Relaxed structures from a DFT study of C on Si's site at the threading edge (a-type) dislocation in SiC (P63mc)

They can include metastable forms and reference structures, such as a clean host or a free molecule. Learned potentials proposed many of the starting structures, and made any amorphous part.

The defect in the dipole's cell (C241Si239, charge -2), relaxed in r2SCAN:
480
Lattice="13.9724 -16.1839 0.0157 16.7774 16.1839 -0.0009 0 0 10.0766" pbc="T T T"
Si 8.991 -8.581 0.008
Si 7.481 -5.983 0.008
Si 3.005 -3.277 0.008
Si 8.902 -3.333 0.01
Si 11.854 -3.198 0.008
Si 24.557 -3.032 0.018
Si 21.305 -2.875 0.015
Si 9.952 -0.523 0.006
Si 26.496 -0.401 0.021
Si 29.589 -0.442 0.014
Si 4.05 2.111 0.009
Si 7.654 2.102 0.021
Si 25.462 2.312 0.01
Si 24.18 5.039 0.013
Si 21.187 5.173 0.021
Si 19.652 7.71 0.006
Si 22.724 7.669 0.008
Si 21.199 10.236 0.005
Si 18.17 10.335 0.003
Si 16.806 13.042 0.003
Si 13.736 13.082 0.002
Si 4.803 -0.776 0.077
Si 7.11 -0.803 0.112
Si 19.188 -0.252 0.08
C 22.571 2.435 1.849
C 19.76 2.515 1.846
C 14.846 -13.966 1.9
C 10.425 -11.254 1.891
C 13.495 -11.274 1.898
C 16.63 -11.308 1.907
C 8.989 -8.606 1.888
C 12.034 -8.607 1.894
C 15.116 -8.586 1.9
C 18.235 -8.555 1.904
C 21.332 -8.528 1.907
C 7.479 -6.018 1.88
C 10.497 -5.968 1.889
C 13.526 -5.905 1.895
C 16.615 -5.839 1.898
C 19.76 -5.704 1.909
C 22.887 -5.721 1.907
C 5.953 -3.48 1.852
C 8.901 -3.367 1.887
C 3.02 -3.272 1.89
C 11.846 -3.227 1.896
C 14.879 -3.167 1.896
C 24.61 -3.065 1.914
C 18.007 -3.048 1.901
C 21.36 -2.846 1.9
C 7.287 -0.761 1.939
C 4.672 -0.688 1.927
C 1.835 -0.497 1.877
C 10.025 -0.545 1.885
C 12.957 -0.457 1.888
C 15.949 -0.398 1.887
C 26.548 -0.414 1.91
C 29.595 -0.447 1.901
C 23.506 -0.305 1.866
C 18.882 -0.138 1.892
C 4.109 2.097 1.896
C 7.509 2.061 1.903
C 10.778 2.217 1.891
C 13.88 2.298 1.878
C 25.502 2.308 1.886
C 28.517 2.25 1.895
C 16.847 2.399 1.854
C 5.821 4.821 1.892
C 8.978 4.893 1.899
C 12.103 4.98 1.888
C 15.159 5.037 1.878
C 24.179 5.006 1.89
C 18.168 5.085 1.873
C 21.184 5.108 1.889
C 22.719 7.634 1.883
C 10.465 7.686 1.891
C 13.561 7.703 1.886
C 16.614 7.708 1.883
C 19.653 7.677 1.882
C 21.197 10.206 1.878
C 18.177 10.322 1.886
C 12.051 10.396 1.89
C 15.137 10.375 1.887
C 16.816 13.027 1.89
C 13.761 13.062 1.892
Si 13.207 -14.862 2.529
Si 11.916 -12.164 2.526
Si 15.017 -12.182 2.523
Si 10.495 -9.498 2.526
Si 13.564 -9.493 2.526
Si 16.673 -9.485 2.524
Si 19.791 -9.496 2.523
Si 8.995 -6.872 2.526
Si 5.943 -6.836 2.526
Si 12.028 -6.839 2.525
Si 15.096 -6.779 2.524
Si 18.219 -6.691 2.525
Si 21.322 -6.65 2.528
Si 4.445 -4.261 2.518
Si 7.451 -4.303 2.518
Si 10.418 -4.215 2.523
Si 13.412 -4.116 2.524
Si 16.512 -4.021 2.524
Si 26.121 -3.994 2.538
Si 22.932 -3.858 2.544
Si 19.724 -3.788 2.536
Si 5.971 -1.78 2.512
Si 8.722 -1.62 2.522
Si 3.187 -1.51 2.535
Si 11.567 -1.437 2.52
Si 14.553 -1.374 2.516
Si 24.895 -1.283 2.542
Si 28 -1.345 2.537
Si 17.648 -1.246 2.523
Si 5.72 0.969 2.469
Si 9.294 1.181 2.504
Si 2.37 1.253 2.505
Si 12.447 1.319 2.51
Si 15.482 1.382 2.507
Si 23.932 1.442 2.513
Si 26.92 1.353 2.533
Si 18.392 1.521 2.49
Si 4.212 3.918 2.499
Si 7.424 3.901 2.498
Si 10.596 4.023 2.507
Si 13.687 4.087 2.509
Si 16.702 4.146 2.505
Si 22.64 4.149 2.531
Si 25.642 4.064 2.525
Si 19.692 4.219 2.517
Si 8.927 6.736 2.513
Si 24.222 6.737 2.527
Si 12.032 6.785 2.514
Si 15.099 6.806 2.515
Si 18.132 6.816 2.519
Si 21.179 6.816 2.529
Si 19.663 9.398 2.523
Si 10.466 9.518 2.516
Si 13.579 9.489 2.518
Si 16.637 9.462 2.52
Si 15.249 12.146 2.521
Si 18.263 12.071 2.523
Si 17.06 14.802 2.518
Si 21.767 -0.936 2.597
Si 21.121 1.46 2.575
C 5.955 -1.867 4.33
C 13.251 -14.866 4.429
C 11.937 -12.171 4.423
C 15.034 -12.186 4.424
C 10.503 -9.507 4.418
C 13.572 -9.5 4.422
C 16.676 -9.49 4.427
C 19.792 -9.514 4.433
C 8.997 -6.883 4.41
C 12.026 -6.851 4.417
C 5.941 -6.84 4.407
C 15.091 -6.787 4.425
C 18.215 -6.707 4.432
C 21.324 -6.676 4.435
C 4.44 -4.285 4.391
C 7.453 -4.332 4.395
C 10.415 -4.242 4.407
C 13.391 -4.131 4.419
C 16.494 -4.029 4.429
C 26.144 -3.995 4.44
C 19.727 -3.82 4.44
C 8.755 -1.698 4.403
C 3.229 -1.53 4.41
C 11.535 -1.464 4.416
C 14.527 -1.392 4.414
C 28.035 -1.352 4.433
C 17.636 -1.259 4.414
C 21.827 -1.216 4.406
C 5.655 1.052 4.415
C 9.264 1.178 4.421
C 2.404 1.258 4.417
C 12.389 1.308 4.416
C 26.96 1.348 4.426
C 15.416 1.369 4.409
C 23.952 1.424 4.404
C 18.318 1.567 4.386
C 21.071 1.608 4.396
C 4.213 3.925 4.41
C 7.413 3.872 4.413
C 10.58 4.01 4.412
C 13.663 4.073 4.41
C 25.657 4.054 4.418
C 16.674 4.15 4.403
C 22.652 4.16 4.427
C 19.656 4.278 4.395
C 8.922 6.716 4.417
C 24.227 6.737 4.414
C 12.029 6.77 4.415
C 15.09 6.803 4.41
C 18.116 6.832 4.404
C 21.178 6.824 4.406
C 19.66 9.394 4.402
C 10.481 9.488 4.421
C 13.586 9.485 4.417
C 16.64 9.464 4.409
C 15.273 12.142 4.415
C 18.281 12.065 4.404
C 17.105 14.789 4.415
C 22.968 -3.94 4.452
C 24.905 -1.274 4.456
Si 19.064 -0.093 4.935
Si 14.868 -13.972 5.047
Si 10.429 -11.27 5.046
Si 13.504 -11.283 5.044
Si 16.633 -11.311 5.039
Si 8.989 -8.62 5.046
Si 12.035 -8.618 5.044
Si 15.117 -8.589 5.043
Si 18.235 -8.56 5.042
Si 21.332 -8.535 5.044
Si 7.476 -6.039 5.045
Si 10.493 -5.986 5.045
Si 13.52 -5.911 5.043
Si 16.613 -5.835 5.043
Si 19.761 -5.708 5.039
Si 22.905 -5.748 5.048
Si 5.951 -3.526 5.048
Si 8.895 -3.423 5.05
Si 3.042 -3.287 5.037
Si 11.825 -3.242 5.042
Si 14.861 -3.166 5.039
Si 18.007 -3.024 5.04
Si 21.416 -2.891 5.042
Si 4.787 -0.703 5.002
Si 12.926 -0.472 5.042
Si 15.965 -0.398 5.029
Si 7.506 2.02 5.038
Si 4.105 2.111 5.021
Si 10.761 2.209 5.035
Si 28.534 2.236 5.05
Si 13.858 2.276 5.036
Si 25.489 2.28 5.047
Si 16.824 2.38 5.039
Si 19.72 2.541 5.025
Si 5.82 4.812 5.028
Si 8.972 4.872 5.025
Si 12.098 4.964 5.03
Si 15.15 5.023 5.033
Si 24.177 4.987 5.045
Si 18.148 5.089 5.034
Si 21.173 5.088 5.031
Si 22.714 7.62 5.045
Si 10.47 7.67 5.031
Si 13.561 7.696 5.035
Si 16.61 7.707 5.037
Si 19.648 7.666 5.039
Si 21.194 10.19 5.043
Si 18.183 10.315 5.038
Si 12.057 10.398 5.037
Si 15.145 10.373 5.038
Si 16.842 13.02 5.039
Si 13.783 13.064 5.039
Si 24.612 -3.049 5.053
Si 7.268 -1.021 5.097
Si 9.97 -0.563 5.062
Si 1.905 -0.506 5.058
Si 29.635 -0.454 5.056
Si 26.551 -0.418 5.051
Si 23.369 -0.297 5.068
Si 22.536 2.384 5.065
C 19.101 -0.29 6.845
C 14.859 -13.967 6.942
C 10.431 -11.251 6.932
C 13.498 -11.271 6.935
C 16.625 -11.305 6.935
C 8.993 -8.597 6.927
C 12.035 -8.599 6.932
C 15.114 -8.583 6.936
C 18.234 -8.569 6.942
C 21.334 -8.538 6.944
C 7.482 -6.005 6.92
C 10.49 -5.953 6.927
C 13.52 -5.895 6.934
C 16.615 -5.839 6.941
C 19.752 -5.73 6.942
C 5.951 -3.502 6.91
C 8.87 -3.351 6.916
C 3.036 -3.282 6.907
C 11.817 -3.219 6.927
C 14.868 -3.158 6.933
C 18.012 -3.054 6.941
C 5.129 -0.786 6.876
C 6.773 -0.809 6.89
C 2.026 -0.51 6.94
C 9.816 -0.547 6.94
C 12.895 -0.464 6.929
C 15.969 -0.406 6.917
C 26.544 -0.408 6.94
C 29.656 -0.449 6.944
C 4.105 2.115 6.925
C 7.59 2.092 6.934
C 10.804 2.231 6.931
C 28.532 2.247 6.938
C 13.89 2.293 6.926
C 25.509 2.304 6.931
C 16.886 2.361 6.922
C 19.777 2.546 6.902
C 5.831 4.802 6.93
C 8.997 4.906 6.921
C 12.114 4.988 6.923
C 15.169 5.033 6.921
C 24.179 5.012 6.925
C 18.17 5.1 6.915
C 21.192 5.149 6.902
C 10.469 7.691 6.928
C 13.563 7.713 6.926
C 16.615 7.72 6.921
C 19.65 7.696 6.916
C 22.722 7.659 6.921
C 21.194 10.216 6.916
C 18.18 10.332 6.918
C 12.04 10.422 6.932
C 15.14 10.388 6.926
C 16.839 13.033 6.923
C 13.764 13.077 6.93
C 22.878 -5.723 6.951
C 24.562 -3 6.953
C 21.303 -2.87 6.958
C 23.33 -0.152 7.003
C 22.591 2.371 6.983
Si 4.576 -2.496 7.548
Si 19.54 -2.045 7.539
Si 17.4 0.593 7.535
Si 20.334 0.884 7.524
Si 13.346 -13.051 7.568
Si 16.517 -13.108 7.568
Si 11.98 -10.372 7.565
Si 15.078 -10.386 7.564
Si 18.227 -10.422 7.564
Si 8.942 -10.341 7.568
Si 7.483 -7.723 7.567
Si 10.512 -7.714 7.566
Si 13.563 -7.687 7.564
Si 16.662 -7.659 7.563
Si 19.777 -7.593 7.563
Si 22.877 -7.569 7.57
Si 5.954 -5.188 7.566
Si 8.959 -5.1 7.569
Si 11.966 -5.005 7.563
Si 15.027 -4.955 7.562
Si 18.14 -4.864 7.561
Si 24.467 -4.822 7.571
Si 21.311 -4.748 7.568
Si 7.34 -2.548 7.571
Si 10.25 -2.33 7.564
Si 13.267 -2.254 7.559
Si 16.351 -2.189 7.556
Si 26.228 -2.173 7.572
Si 23.006 -2.002 7.581
Si 3.751 0.341 7.566
Si 8.094 0.338 7.585
Si 0.545 0.445 7.561
Si 11.252 0.453 7.565
Si 14.338 0.513 7.557
Si 28.174 0.48 7.572
Si 25.079 0.558 7.57
C 22.289 0.914 7.578
Si 5.841 2.932 7.567
Si 9.134 3.097 7.555
Si 12.294 3.193 7.555
Si 27.056 3.168 7.567
Si 15.343 3.25 7.557
Si 24.092 3.268 7.574
Si 18.287 3.357 7.558
Si 21.203 3.452 7.564
Si 7.391 5.785 7.551
Si 10.526 5.87 7.552
Si 13.621 5.921 7.553
Si 22.709 5.939 7.567
Si 16.654 5.961 7.557
Si 19.667 5.972 7.561
Si 21.187 8.5 7.563
Si 12.015 8.615 7.554
Si 15.098 8.613 7.557
Si 18.144 8.583 7.558
Si 19.725 11.154 7.559
Si 13.625 11.298 7.557
Si 16.699 11.261 7.557
Si 18.416 13.9 7.557
Si 15.366 13.961 7.557
C 22.092 0.875 9.25
C 7.488 -7.701 9.447
C 5.958 -5.154 9.438
C 4.519 -2.481 9.431
C 7.396 -2.505 9.437
C 3.565 0.368 9.435
C 8.285 0.376 9.442
C 11.348 0.476 9.448
C 14.402 0.531 9.448
C 17.475 0.606 9.425
C 20.468 0.865 9.401
C 15.373 3.274 9.437
C 24.102 3.324 9.442
C 18.314 3.379 9.423
C 21.204 3.523 9.423
C 13.631 5.933 9.448
C 16.663 5.974 9.442
C 19.669 6.004 9.44
C 22.717 5.968 9.444
C 21.193 8.519 9.444
C 15.098 8.62 9.45
C 18.141 8.597 9.446
C 19.713 11.162 9.448
C 18.371 13.912 9.449
C 14.433 -15.726 9.461
C 16.492 -13.099 9.472
C 13.318 -13.038 9.463
C 11.973 -10.361 9.458
C 15.07 -10.38 9.466
C 18.228 -10.426 9.471
C 8.946 -10.315 9.451
C 10.517 -7.698 9.454
C 13.565 -7.678 9.461
C 16.664 -7.658 9.466
C 19.775 -7.591 9.471
C 22.876 -7.57 9.474
C 8.976 -5.08 9.452
C 11.98 -4.988 9.459
C 15.039 -4.948 9.46
C 18.146 -4.866 9.465
C 21.31 -4.758 9.476
C 24.47 -4.842 9.472
C 10.295 -2.306 9.454
C 13.308 -2.238 9.457
C 16.385 -2.181 9.46
C 26.203 -2.18 9.474
C 19.574 -2.053 9.475
C 23.014 -2.073 9.479
C 28.125 0.489 9.465
C 25.047 0.559 9.461
C 5.844 2.89 9.465
C 9.161 3.113 9.463
C 12.325 3.212 9.452
C 27.036 3.185 9.453
C 7.39 5.783 9.458
C 10.533 5.88 9.456
C 12.018 8.615 9.453
C 13.615 11.298 9.454
C 16.686 11.271 9.452
C 15.33 13.968 9.452
Si 14.812 -13.962 10.086
Si 13.48 -11.264 10.084
Si 16.611 -11.299 10.085
Si 10.413 -11.243 10.084
Si 12.032 -8.591 10.083
Si 15.112 -8.574 10.082
Si 18.235 -8.559 10.082
Si 21.333 -8.526 10.085
Si 10.501 -5.942 10.083
Si 13.533 -5.882 10.081
Si 16.627 -5.825 10.079
Si 19.755 -5.72 10.087
Si 22.873 -5.713 10.087
Si 5.951 -3.439 10.067
Si 14.904 -3.139 10.082
Si 18.044 -3.033 10.083
Si 1.901 -0.499 10.07
Si 12.976 -0.444 10.08
Si 16.048 -0.381 10.08
Si 23.364 -0.276 10.063
Si 10.86 2.244 10.076
Si 13.95 2.306 10.069
Si 28.485 2.253 10.086
Si 16.95 2.367 10.058
Si 19.837 2.533 10.069
Si 22.57 2.517 10.057
Si 5.831 4.804 10.068
Si 9.013 4.92 10.075
Si 12.135 4.999 10.072
Si 15.192 5.04 10.07
Si 18.194 5.099 10.076
Si 10.473 7.701 10.071
Si 13.57 7.717 10.072
Si 16.621 7.72 10.076
Si 12.037 10.418 10.073
Si 15.131 10.392 10.076

The defect in the dipole's cell (C241Si239, charge -1, net moment 1 μB), relaxed in r2SCAN:
480
Lattice="13.9724 -16.1839 0.0157 16.7774 16.1839 -0.0009 0 0 10.0766" pbc="T T T"
Si 7.481 -5.986 0.006
Si 3.008 -3.276 0.007
Si 8.901 -3.336 0.011
Si 11.85 -3.199 0.011
Si 14.899 -3.136 0.011
Si 18.041 -3.021 0.015
Si 9.944 -0.523 0.009
Si 12.958 -0.443 0.01
Si 16.015 -0.376 0.02
Si 19.115 -0.232 0.037
Si 4.049 2.115 0.009
Si 7.647 2.104 0.023
Si 10.847 2.246 0.004
Si 18.186 5.105 0.009
Si 21.181 5.17 0.018
Si 19.652 7.709 0.006
Si 21.2 10.234 0.004
Si 18.174 10.334 0.003
Si 16.812 13.042 0
Si 4.805 -0.775 0.077
Si 7.11 -0.804 0.112
C 19.771 2.49 1.833
C 14.849 -13.963 1.897
C 10.427 -11.256 1.886
C 13.497 -11.272 1.895
C 16.63 -11.302 1.906
C 8.99 -8.61 1.884
C 12.035 -8.607 1.892
C 15.118 -8.579 1.9
C 18.236 -8.545 1.906
C 21.332 -8.519 1.908
C 7.479 -6.022 1.878
C 10.498 -5.971 1.889
C 13.527 -5.902 1.897
C 16.618 -5.826 1.902
C 19.764 -5.689 1.911
C 22.891 -5.714 1.904
C 5.956 -3.48 1.852
C 8.903 -3.371 1.887
C 3.024 -3.272 1.889
C 11.846 -3.227 1.899
C 14.879 -3.161 1.903
C 24.628 -3.074 1.901
C 18.01 -3.031 1.914
C 21.378 -2.831 1.892
C 7.292 -0.764 1.938
C 4.675 -0.685 1.927
C 1.84 -0.495 1.874
C 10.024 -0.546 1.889
C 12.953 -0.455 1.895
C 15.945 -0.392 1.907
C 26.565 -0.416 1.893
C 29.604 -0.446 1.894
C 23.543 -0.319 1.87
C 18.882 -0.122 1.861
C 4.108 2.102 1.896
C 7.502 2.062 1.905
C 10.77 2.218 1.896
C 13.871 2.301 1.887
C 25.505 2.303 1.873
C 28.521 2.25 1.887
C 16.838 2.404 1.868
C 22.569 2.428 1.876
C 5.819 4.828 1.893
C 8.974 4.898 1.901
C 12.098 4.981 1.893
C 15.156 5.038 1.884
C 24.18 4.999 1.878
C 18.174 5.073 1.886
C 21.181 5.1 1.887
C 22.718 7.627 1.88
C 10.465 7.689 1.892
C 13.564 7.7 1.888
C 16.62 7.701 1.886
C 19.654 7.673 1.883
C 21.2 10.203 1.877
C 18.181 10.319 1.885
C 12.059 10.39 1.886
C 15.144 10.369 1.886
C 16.823 13.026 1.887
C 13.772 13.058 1.886
Si 13.214 -14.861 2.523
Si 11.92 -12.163 2.521
Si 15.02 -12.178 2.521
Si 10.497 -9.499 2.522
Si 13.566 -9.49 2.524
Si 16.674 -9.478 2.525
Si 19.79 -9.489 2.524
Si 8.995 -6.874 2.524
Si 5.944 -6.84 2.523
Si 12.029 -6.839 2.525
Si 15.098 -6.772 2.526
Si 18.219 -6.681 2.526
Si 21.325 -6.643 2.527
Si 4.449 -4.262 2.517
Si 7.452 -4.305 2.517
Si 10.419 -4.218 2.524
Si 13.411 -4.115 2.528
Si 16.513 -4.01 2.531
Si 26.139 -4.005 2.529
Si 22.95 -3.857 2.527
Si 19.728 -3.776 2.535
Si 5.974 -1.779 2.512
Si 8.724 -1.624 2.522
Si 3.192 -1.509 2.534
Si 11.563 -1.438 2.524
Si 14.546 -1.371 2.525
Si 24.942 -1.298 2.519
Si 28.018 -1.348 2.526
Si 17.66 -1.223 2.526
Si 21.809 -0.927 2.539
Si 5.714 0.976 2.471
Si 9.284 1.179 2.507
Si 2.372 1.256 2.504
Si 12.435 1.321 2.517
Si 15.468 1.388 2.517
Si 23.948 1.438 2.505
Si 26.931 1.352 2.52
Si 18.382 1.524 2.482
Si 4.211 3.923 2.499
Si 7.419 3.904 2.5
Si 10.59 4.025 2.511
Si 13.68 4.09 2.516
Si 25.646 4.062 2.515
Si 16.696 4.151 2.514
Si 19.701 4.198 2.52
Si 22.643 4.155 2.52
Si 8.926 6.74 2.514
Si 24.223 6.733 2.52
Si 12.032 6.787 2.516
Si 15.101 6.805 2.519
Si 18.138 6.81 2.524
Si 21.18 6.812 2.527
Si 19.667 9.396 2.523
Si 10.472 9.519 2.513
Si 13.587 9.484 2.516
Si 16.645 9.457 2.521
Si 15.261 12.141 2.518
Si 18.27 12.069 2.522
Si 17.069 14.802 2.515
Si 21.118 1.415 2.556
C 5.958 -1.867 4.33
C 13.259 -14.866 4.424
C 11.941 -12.17 4.417
C 15.037 -12.183 4.422
C 10.505 -9.507 4.414
C 13.576 -9.495 4.421
C 16.679 -9.482 4.428
C 19.792 -9.505 4.434
C 8.998 -6.886 4.408
C 5.942 -6.848 4.404
C 12.03 -6.85 4.417
C 15.097 -6.776 4.428
C 18.22 -6.693 4.434
C 21.327 -6.663 4.435
C 4.444 -4.289 4.39
C 7.454 -4.335 4.394
C 10.417 -4.244 4.408
C 13.394 -4.127 4.423
C 16.504 -4.009 4.437
C 26.165 -4.011 4.431
C 22.977 -3.911 4.441
C 19.737 -3.796 4.444
C 8.756 -1.702 4.404
C 3.235 -1.53 4.409
C 11.533 -1.465 4.42
C 14.521 -1.388 4.422
C 28.061 -1.358 4.424
C 24.98 -1.302 4.42
C 17.652 -1.233 4.446
C 21.961 -1.222 4.363
C 5.653 1.057 4.416
C 9.256 1.177 4.425
C 2.408 1.26 4.415
C 12.38 1.31 4.422
C 26.972 1.345 4.416
C 15.405 1.379 4.42
C 23.974 1.416 4.399
C 21.072 1.517 4.414
C 18.296 1.599 4.392
C 4.213 3.931 4.41
C 7.409 3.876 4.415
C 10.575 4.012 4.416
C 13.657 4.077 4.416
C 25.661 4.051 4.41
C 16.668 4.158 4.41
C 19.673 4.228 4.417
C 22.648 4.155 4.4
C 8.92 6.722 4.418
C 24.226 6.729 4.408
C 12.027 6.774 4.417
C 15.093 6.802 4.413
C 18.127 6.813 4.409
C 21.177 6.812 4.404
C 19.664 9.387 4.402
C 10.481 9.499 4.419
C 13.594 9.478 4.414
C 16.649 9.453 4.409
C 15.286 12.133 4.41
C 18.288 12.06 4.402
C 17.117 14.787 4.411
Si 14.874 -13.97 5.045
Si 10.433 -11.269 5.041
Si 13.508 -11.28 5.042
Si 16.635 -11.306 5.038
Si 8.99 -8.623 5.043
Si 12.038 -8.616 5.043
Si 15.12 -8.581 5.043
Si 18.237 -8.553 5.044
Si 21.332 -8.53 5.045
Si 7.476 -6.042 5.043
Si 10.494 -5.988 5.045
Si 13.521 -5.908 5.046
Si 16.617 -5.821 5.047
Si 19.764 -5.701 5.042
Si 22.906 -5.74 5.047
Si 5.953 -3.527 5.047
Si 3.048 -3.288 5.036
Si 11.824 -3.242 5.045
Si 14.859 -3.161 5.048
Si 24.651 -3.065 5.045
Si 4.792 -0.702 5.002
Si 12.914 -0.468 5.049
Si 15.933 -0.379 5.046
Si 26.592 -0.424 5.041
Si 23.5 -0.323 5.024
Si 7.496 2.02 5.039
Si 4.106 2.115 5.021
Si 10.749 2.211 5.04
Si 28.544 2.238 5.043
Si 13.84 2.284 5.045
Si 25.507 2.281 5.039
Si 22.55 2.388 5.026
Si 5.818 4.817 5.029
Si 8.967 4.875 5.027
Si 12.09 4.967 5.035
Si 15.144 5.029 5.039
Si 24.18 4.982 5.038
Si 18.157 5.07 5.041
Si 21.176 5.081 5.033
Si 22.715 7.614 5.041
Si 10.468 7.674 5.032
Si 13.564 7.693 5.036
Si 16.618 7.696 5.039
Si 19.652 7.662 5.041
Si 21.197 10.187 5.041
Si 18.189 10.311 5.038
Si 12.069 10.388 5.035
Si 15.155 10.365 5.037
Si 16.852 13.017 5.036
Si 13.802 13.057 5.032
Si 8.896 -3.428 5.05
Si 18.014 -3.007 5.054
Si 21.42 -2.897 5.057
Si 7.271 -1.027 5.1
Si 9.965 -0.563 5.065
Si 1.913 -0.505 5.056
Si 29.653 -0.455 5.051
Si 18.921 0.001 5.068
Si 16.798 2.404 5.051
Si 19.73 2.494 5.078
C 14.861 -13.964 6.939
C 10.43 -11.253 6.927
C 13.5 -11.267 6.932
C 16.626 -11.298 6.934
C 8.996 -8.595 6.923
C 12.037 -8.597 6.93
C 15.118 -8.572 6.937
C 18.235 -8.557 6.943
C 21.332 -8.53 6.945
C 7.481 -6.009 6.918
C 10.492 -5.953 6.927
C 13.523 -5.89 6.936
C 16.625 -5.814 6.944
C 19.755 -5.712 6.944
C 22.882 -5.718 6.948
C 5.953 -3.503 6.909
C 8.87 -3.354 6.917
C 3.04 -3.284 6.906
C 11.817 -3.217 6.93
C 14.87 -3.149 6.939
C 18.032 -2.995 6.95
C 24.599 -3.049 6.943
C 5.131 -0.785 6.876
C 6.773 -0.809 6.89
C 2.031 -0.509 6.938
C 9.81 -0.548 6.942
C 12.885 -0.461 6.935
C 29.666 -0.45 6.939
C 15.953 -0.396 6.927
C 26.56 -0.416 6.931
C 23.428 -0.31 6.909
C 4.105 2.119 6.925
C 7.583 2.094 6.936
C 10.793 2.233 6.936
C 28.531 2.247 6.932
C 13.874 2.298 6.935
C 25.496 2.297 6.924
C 16.86 2.373 6.932
C 22.583 2.502 6.892
C 5.828 4.809 6.931
C 8.992 4.91 6.923
C 12.108 4.99 6.928
C 15.165 5.033 6.927
C 24.186 5.025 6.919
C 18.181 5.073 6.92
C 21.167 5.141 6.902
C 22.717 7.65 6.918
C 10.469 7.693 6.928
C 13.568 7.707 6.927
C 16.622 7.708 6.923
C 19.647 7.695 6.917
C 21.196 10.213 6.915
C 18.184 10.33 6.918
C 12.055 10.404 6.929
C 15.15 10.379 6.924
C 16.848 13.031 6.92
C 13.78 13.069 6.923
C 21.324 -2.852 6.958
C 19.155 -0.107 6.977
C 19.777 2.404 6.992
Si 4.579 -2.495 7.547
Si 22.108 0.849 7.533
Si 16.518 -13.104 7.567
Si 13.348 -13.047 7.564
Si 11.981 -10.371 7.562
Si 15.08 -10.379 7.563
Si 18.227 -10.415 7.565
Si 8.945 -10.335 7.562
Si 7.481 -7.728 7.564
Si 10.513 -7.712 7.564
Si 13.564 -7.683 7.564
Si 16.665 -7.645 7.565
Si 19.776 -7.585 7.565
Si 22.877 -7.569 7.569
Si 5.955 -5.19 7.565
Si 8.959 -5.103 7.569
Si 11.966 -5.004 7.565
Si 15.026 -4.947 7.566
Si 18.149 -4.834 7.568
Si 24.489 -4.849 7.566
Si 21.313 -4.745 7.569
Si 7.341 -2.549 7.571
Si 10.247 -2.331 7.566
Si 13.262 -2.251 7.565
Si 16.344 -2.172 7.568
Si 26.249 -2.188 7.564
Si 23.061 -2.07 7.561
Si 19.558 -1.977 7.571
Si 3.755 0.343 7.566
Si 8.089 0.339 7.587
Si 0.553 0.447 7.558
Si 11.24 0.455 7.571
Si 14.316 0.52 7.57
Si 25.093 0.542 7.557
Si 28.186 0.479 7.565
Si 17.35 0.625 7.567
C 20.135 0.952 7.575
Si 5.837 2.936 7.568
Si 9.124 3.099 7.558
Si 12.28 3.196 7.562
Si 27.053 3.165 7.561
Si 15.322 3.259 7.568
Si 18.277 3.331 7.579
Si 24.087 3.287 7.557
Si 21.178 3.448 7.565
Si 7.387 5.79 7.552
Si 10.52 5.871 7.554
Si 13.617 5.92 7.558
Si 16.657 5.949 7.562
Si 22.701 5.931 7.563
Si 19.66 5.975 7.564
Si 21.186 8.498 7.562
Si 12.022 8.605 7.555
Si 15.105 8.605 7.558
Si 18.146 8.583 7.559
Si 19.728 11.153 7.558
Si 13.637 11.288 7.554
Si 16.706 11.259 7.556
Si 18.423 13.9 7.555
Si 15.378 13.959 7.552
C 20.339 0.894 9.244
C 8.939 -10.323 9.445
C 7.485 -7.706 9.444
C 5.959 -5.156 9.436
C 4.522 -2.48 9.43
C 7.398 -2.506 9.437
C 3.567 0.371 9.435
C 8.281 0.379 9.443
C 25.019 0.548 9.448
C 17.419 0.621 9.439
C 21.972 0.825 9.406
C 27.027 3.18 9.446
C 15.354 3.277 9.447
C 24.07 3.301 9.432
C 18.283 3.388 9.438
C 21.195 3.514 9.424
C 16.659 5.972 9.448
C 19.663 6 9.443
C 22.71 5.961 9.44
C 21.193 8.515 9.443
C 18.142 8.595 9.447
C 19.715 11.162 9.447
C 18.375 13.913 9.447
C 15.336 13.967 9.448
C 14.434 -15.724 9.457
C 16.491 -13.094 9.471
C 13.316 -13.036 9.459
C 11.97 -10.361 9.455
C 15.069 -10.374 9.465
C 18.226 -10.417 9.472
C 10.515 -7.702 9.453
C 13.564 -7.675 9.461
C 16.664 -7.647 9.468
C 19.775 -7.579 9.473
C 22.876 -7.565 9.473
C 8.975 -5.083 9.451
C 11.978 -4.989 9.46
C 15.038 -4.942 9.465
C 18.148 -4.849 9.471
C 24.479 -4.85 9.466
C 21.312 -4.749 9.475
C 10.294 -2.306 9.456
C 13.304 -2.236 9.463
C 16.38 -2.171 9.47
C 26.212 -2.185 9.464
C 23.029 -2.084 9.464
C 19.574 -2.037 9.486
C 11.338 0.478 9.452
C 14.381 0.535 9.459
C 28.123 0.488 9.456
C 5.841 2.896 9.466
C 9.153 3.116 9.466
C 12.313 3.215 9.458
C 7.387 5.791 9.46
C 10.529 5.883 9.459
C 13.627 5.932 9.452
C 12.021 8.611 9.453
C 15.1 8.617 9.45
C 13.621 11.294 9.45
C 16.69 11.27 9.45
Si 19.803 2.545 10.044
Si 14.812 -13.959 10.083
Si 13.48 -11.261 10.081
Si 16.611 -11.293 10.085
Si 10.41 -11.245 10.078
Si 8.988 -8.587 10.081
Si 12.031 -8.591 10.081
Si 15.112 -8.569 10.082
Si 18.234 -8.552 10.084
Si 21.332 -8.52 10.086
Si 10.499 -5.945 10.083
Si 13.531 -5.881 10.083
Si 16.626 -5.816 10.082
Si 19.755 -5.711 10.088
Si 22.879 -5.712 10.083
Si 5.952 -3.439 10.066
Si 24.574 -3.043 10.083
Si 21.312 -2.871 10.082
Si 1.904 -0.497 10.068
Si 26.494 -0.404 10.083
Si 29.593 -0.441 10.085
Si 23.333 -0.295 10.082
Si 13.93 2.31 10.079
Si 25.451 2.306 10.071
Si 28.484 2.254 10.079
Si 16.921 2.378 10.074
Si 22.538 2.494 10.084
Si 5.828 4.81 10.07
Si 9.007 4.924 10.077
Si 12.127 5.002 10.076
Si 15.184 5.043 10.077
Si 24.171 5.027 10.079
Si 10.474 7.702 10.072
Si 13.571 7.715 10.074
Si 16.622 7.72 10.079
Si 22.722 7.665 10.081
Si 12.046 10.412 10.07
Si 15.137 10.389 10.075
Si 13.747 13.078 10.073
